Zr$_{8}$N$_{7}$ (C2/m, No. 12), phosphorus substitutional on nitrogen (site 4 of 4), 1 out of 14
functional: r²SCAN
lattice constant a: 11.36 Å
lattice constant b: 6.574 Å
lattice constant c: 5.670 Å
mean distance from the doped site to its 6 nearest neighbours: 2.427 Å
change in volume per atom: 3.081 %

VCoSi (P$\bar{6}$2m, No. 189)
functional: GGA-PBEsol
lattice constant a: 5.896 Å
lattice constant c: 3.495 Å

LiMnCl$_{3}$ (R$\bar{3}$, No. 148)
functional: r2SCANh
net magnetic moment: 1.00 μB/atom

Rb2Cu2HfTe4 (C2/m), (010) surface, 8.3 Å film
functional: r²SCAN
ionization energy: 4.06 eV

HfSn3S8 (Pm), Nb substituting for Sn (site 2 of 3), 1 in 6
functional: LDA
remark: doubtful
net spin moment of the cell: 0.313 μB
largest spin moment on one atom: 0.145 μB

Ta2Nb2Ru (I4/mmm), (101) surface, 9.4 Å film
functional: HISS
work function: 3.38 eV

Fe$_{4}$CoPd$_{2}$Ni (110) surface (P4mm, No. 99), t$_{film}$ = 5.6 Å
functional: r²SCAN
net magnetic moment: 1.94 μB/atom

GaAlAsSb (P$\bar{4}$m2, No. 115), neutral aluminum monovacancy (next to 4 Sb), supercell size: 32 atoms, reference: pure elements
functional: r²SCAN
remark: doubtful
formation energy: 2.60 eV

AgPd$_{5}$InSb (I4mm, No. 107)
functional: MS-PBEl
remark: doubtful: the cell and its end members may not have kept one structure
energy of mixing from Ag6InSb and Pd6InSb in the I4/mmm structure: -46.34 meV/atom

Ag$_{2}$ZnBr$_{4}$ (P$\bar{4}$2m, No. 111)
functional: GGA-PBEsol
hole mass (harmonic mean over directions): 0.794 m_e
shear modulus (Hill average): 5.00 GPa
Young's modulus (Hill average): 13.60 GPa
elastic constant C11: 21.50 GPa
elastic constant C12: 10.62 GPa
elastic constant C13: 16.08 GPa

Pb$_{4}$SSe$_{2}$Te (P$\bar{1}$, No. 2), neutral antisite tellurium on the sulfur sublattice, supercell size: 32 atoms, reference: pure elements
functional: PET-OMat-S (machine-learned potential)
formation energy: 0.30 eV

MgTa$_{3}$B$_{8}$ (P6/mmm, No. 191), silver substitutional on magnesium, 1 out of 4
functional: HSE06
remark: doubtful
substitution energy: 2.59 eV

W$_{2}$Rh$_{3}$Co$_{3}$ (P$\bar{6}$m2, No. 187)
functional: GGA-PBEsol
lattice constant a: 5.296 Å
lattice constant c: 4.171 Å

K$_{2}$BaMnV$_{2}$O$_{8}$ (P$\bar{3}$m1, No. 164), neutral oxygen monovacancy (2-fold site), supercell size: 28 atoms, reference: pure elements
functional: r2SCAN+rVV10
formation energy: 5.58 eV

CdHg$_{2}$S$_{2}$Se (010) surface (Cmc2$_{1}$, No. 36), t$_{film}$ = 7.3 Å
functional: SG4
electron affinity: 4.47 eV

V2Pt2S3Se5 (P1), Cr substituting for V (next to 3 S and 3 Se), 1 in 4
functional: BEEF-vdW
remark: doubtful: it includes the strain energy of another functional's geometry
substitution energy: 0.48 eV

Sc3AsSe2 (C2/m)
functional: PET-MAD-S 1.6 (machine-learned potential)
shear modulus (Hill average): 48.86 GPa
Young's modulus (Hill average): 122.2 GPa
Poisson's ratio (Hill average): 0.251
longitudinal speed of sound in a polycrystal: 5.439 km/s
transverse speed of sound in a polycrystal: 3.136 km/s
elastic Debye temperature: 378.9 K

Y4C2Te (P21/m), neutral Te vacancy, 28-atom cell, from the pure elements
functional: r2SCAN+D3(BJ)
formation energy: 4.29 eV

SrCuBi (R3m, No. 160)
functional: r²SCAN
lattice constant a: 4.614 Å
lattice constant c: 27.84 Å

Ca$_{2}$CdAsBi (100) surface (Cmc2$_{1}$, No. 36), t$_{film}$ = 8.9 Å
functional: GGA-PBEsol
surface energy: 0.74 J/m2

Zn$_{4}$Se$_{2}$STe (I$\bar{4}$2m, No. 121)
functional: r2SCAN-L
volume: 23.3 Å³/atom

Fe2Rh3Cu (P-3m1)
functional: GGA-PBEsol
formation energy: 0.02 eV/atom

Al5InAs6 (P31m)
functional: HISS
mean electron effective mass: 0.29 m_e

TiPd4Al3 (R-3m), (11-20) surface, 8.7 Å film
functional: WC
density of states within about 0.2 eV of the Fermi level: 0.597 states/eV per atom

Sc$_{6}$ZrS$_{8}$ (Fm$\bar{3}$m, No. 225), neutral antisite zirconium on the sulfur sublattice (5-fold site), supercell size: 30 atoms, reference: pure elements
functional: LDA
remark: doubtful: it includes the strain energy of another functional's geometry
formation energy: 3.42 eV

LuPd$_{2}$Si$_{2}$ (I4/mmm, No. 139), neutral palladium interstitial, simulation box of 25 atoms
functional: r²SCAN
density of states within about 0.4 eV of the Fermi level: 0.416 states/eV per atom

TiZn$_{3}$ (0001) surface (P6$_{3}$/mmc, No. 194), t$_{film}$ = 10.7 Å
functional: GGA-PBEsol
density of states within about 0.2 eV of the Fermi level: 0.867 states/eV per atom

Co$_{2}$AsTe$_{2}$, aluminum substitutional on arsenic in a sheet, 1 out of 7
functional: PET-OMat-S (machine-learned potential)
substitution energy: 0.14 eV

ZrPtSSe$_{3}$ (Cm, No. 8), two-dimensional structure, 1 ML
functional: PET-OMat-S+D3(BJ) (machine-learned potential)
formation energy: -0.72 eV/atom

Ag2Cr2O7 (P-1)
functional: HSE06
calculated widest gap near the Fermi level: 2.466 eV
calculated gap between filled and empty levels: 2.466 eV

La$_{2}$IrRh$_{3}$Ga$_{4}$ (C222, No. 21), yttrium substitutional on lanthanum, 1 out of 6
functional: optB88-vdW
density of states within about 0.4 eV of the Fermi level: 0.507 states/eV per atom

Mg$_{4}$ZrAg$_{5}$ (110) surface (P4/mmm, No. 123), t$_{film}$ = 9.0 Å
functional: LDA
remark: doubtful
density of states within about 0.2 eV of the Fermi level: 0.612 states/eV per atom